Simulation summary

[r2SCAN+rVV10 + transition-state theory with a kT/h prefactor] near-interface Si dangling bond backed by three O, SiO₂ on Si₀.₇₅Ge₀.₂₅(110) strained to Si, 4.3 Å into the amorphous SiO2 from interface 2, total charge 0, reaction: Si-H + HCl → Si-Cl + H2 (remark: one path at one site in one model; the reactants have a lower arrangement; not checked against measurements): log10 of the zero-point-corrected forward rate per second (at 125 °C) = 1.4, log10 of the zero-point-corrected forward rate per second (at 400 °C) = 6.3
[r2SCAN + transition-state theory with a kT/h prefactor] Ge3≡Ge• dangling bond near the GeO₂/Ge(001) interface, 0.9 Å into the Ge from interface 1, total charge 0, reaction: Ge-Cl + H2O → Ge-OH + HCl (remark: one path at one site in one model; not checked against measurements): log10 of the zero-point-corrected forward rate per second (at 125 °C) = 2.5, log10 of the zero-point-corrected forward rate per second (at 400 °C) = 7.0
[HISS + transition-state theory with a kT/h prefactor] a Ga dangling bond (backed by three N) near the interface of HfO2 on GaN(0001), 0.7 Å into the GaN from interface 1, the Ga face, (0001), of GaN against HfO2, total charge 0, reaction: Ga-H → bare Ga + H on a nearby anion (remark: one path at one site in one model; not checked against measurements): log10 of the zero-point-corrected forward rate per second (at 125 °C) = -18.3, log10 of the zero-point-corrected forward rate per second (at 400 °C) = -5.3
[r2SCAN+rVV10 + transition-state theory with a kT/h prefactor] normal Si-O bond in the near-interface region of SiO₂ on the polar faces of 4H-SiC (interface model 3), 0.2 Å into the amorphous SiO2 from interface 1, the Si face, (0001), of 4H-SiC against SiO2, total charge 0, reaction: Si-O + NH3 → Si-NH2 + H-O (remark: one path at one site in one model; the bonds that change differ from those named; not checked against measurements): log10 of the zero-point-corrected forward rate per second (at 125 °C) = -12.6, log10 of the zero-point-corrected forward rate per second (at 400 °C) = -1.9, log10 of the zero-point-corrected reverse rate per second (at 125 °C) = -0.2, log10 of the zero-point-corrected reverse rate per second (at 400 °C) = 5.4
[r2SCAN+rVV10 + transition-state theory with a kT/h prefactor] SiO2 on Si(001), Si dangling bond (backed by three Si, a centre of the Pb family) near the interface, 0.9 Å into the Si from interface 1, total charge 0, reaction: Si• + H2 → Si-H + H (remark: one path at one site in one model; the released atom ends up bonded, not free; the same calculation in HSE06 missed its lab check): log10 of the zero-point-corrected forward rate per second (at 125 °C) = 8.1, log10 of the zero-point-corrected forward rate per second (at 400 °C) = 10.3
[RPBE + transition-state theory with a kT/h prefactor] unsaturated Ge bond with Ge_2Si back-bonds near the SiO₂/Si₀.₂₅Ge₀.₇₅(001) interface, Si₀.₂₅Ge₀.₇₅ being strain-free, 0.5 Å into the Si0.25Ge0.75 from interface 2, total charge 0, reaction: Ge-H + H′2 → Ge-H′ + HH′ (remark: one path at one site in one model; the same calculation in HSE06 missed its lab check): log10 of the zero-point-corrected forward rate per second (at 125 °C) = -22.3, log10 of the zero-point-corrected forward rate per second (at 400 °C) = -7.7, log10 of the zero-point-corrected reverse rate per second (at 125 °C) = -11.1, log10 of the zero-point-corrected reverse rate per second (at 400 °C) = -1.1
[HSE06 + transition-state theory with a kT/h prefactor] host nitrogen atom close to the Si₄O₅N₂/Si(001) interface, 0.1 Å into the amorphous Si4O5N2 from interface 2, total charge +1, reaction: H in a bond of the channel → H on the interface's N (remark: one path at one site in one model; the reactants have a lower arrangement; not checked against measurements): log10 of the zero-point-corrected forward rate per second (at 125 °C) = -3.6, log10 of the zero-point-corrected forward rate per second (at 400 °C) = 3.4
[HISS + transition-state theory with a kT/h prefactor] non-defective Hf-O bond near the HfO₂-on-Si(001) interface, 1.7 Å into the amorphous HfO2 from interface 1, the upper (001) face of Si against HfO2, total charge 0, reaction: among the atoms of Hf-O + H2O, a step that breaks Si-O, Hf-O and O-H and forms Si-O, Si-O and O-H (remark: one path at one site in one model; a more direct path may be much lower; more than one step, with one saddle converged; not checked against measurements): log10 of the zero-point-corrected forward rate per second (at 125 °C) = -7.2, log10 of the zero-point-corrected forward rate per second (at 400 °C) = 1.2
[HSE06 + transition-state theory with a kT/h prefactor] Si3≡Si• dangling bond near the HfSiO₄/Si(001) interface, 0.6 Å into the Si from interface 1, the upper (001) face of Si against HfSiO4, total charge +1, reaction: Si-H + H on an anion → bare Si + H2 (remark: one path at one site in one model; the H2 is bound to the site; the reactants have a lower arrangement; this method missed its lab check): log10 of the zero-point-corrected forward rate per second (at 125 °C) = 6.2, log10 of the zero-point-corrected forward rate per second (at 400 °C) = 9.1
[HSE06 + transition-state theory with a kT/h prefactor] threefold-coordinated Ga atom with one dangling bond and three N neighbours, near the interface between SiO₂ and the polar faces of GaN, 0.7 Å into the GaN from interface 1, the Ga face, (0001), of GaN against SiO2, total charge 0, reaction: among the atoms of Ga-H + HF, a step that breaks Ga-H and F-H and forms Ga-F, Ga-H and H-H (remark: one path at one site in one model; a more direct path may be much lower; an end point may not be fully relaxed; the path dips below its start; r2SCAN's zero-point terms may not suit the hybrids; not checked against measurements): log10 of the zero-point-corrected forward rate per second (at 125 °C) = 10.6, log10 of the zero-point-corrected forward rate per second (at 400 °C) = 11.7
[r2SCAN + transition-state theory with a kT/h prefactor] normal Ge-O bond close to the Ge(001)/Al₂O₃ interface, 0.1 Å into the amorphous Al2O3 from interface 1, the upper (001) face of Ge against Al2O3, total charge 0, reaction: Ge-O + H2 → Ge-H + H-O (remark: one path at one site in one model; not checked against measurements): log10 of the zero-point-corrected forward rate per second (at 125 °C) = 3.3, log10 of the zero-point-corrected forward rate per second (at 400 °C) = 7.5, log10 of the zero-point-corrected reverse rate per second (at 125 °C) = 6.9, log10 of the zero-point-corrected reverse rate per second (at 400 °C) = 9.6
[r2SCAN+rVV10 + transition-state theory with a kT/h prefactor] SiO2 on Si0.5Ge0.5(001) strained to Si, Si dangling bond (backed by two Si and one Ge, a centre of the Pb family) near the interface, 0.9 Å into the Si0.5Ge0.5 from interface 1, total charge 0, reaction: Si• + HF → Si-F + H (remark: one path at one site in one model; the released atom ends up bonded, not free; an end point may not be fully relaxed; more than one step, with one saddle converged; not checked against measurements): log10 of the zero-point-corrected forward rate per second (at 125 °C) = -1.4, log10 of the zero-point-corrected forward rate per second (at 400 °C) = 4.7
[r2SCAN + transition-state theory with a kT/h prefactor] threefold-coordinated Ga atom with one dangling bond and three N neighbours, near the interface between SiO₂ and the polar faces of Al₀.₂₅Ga₀.₇₅N, 0.6 Å into the Al0.25Ga0.75N from interface 1, the metal face, (0001), of Al0.25Ga0.75N against SiO2, total charge 0, reaction: among the atoms of Ga• + NH3, a step that breaks N-H and forms Ga-H (remark: one path at one site in one model; a more direct path may be much lower; not checked against measurements): log10 of the zero-point-corrected forward rate per second (at 125 °C) = -1.6, log10 of the zero-point-corrected forward rate per second (at 400 °C) = 4.5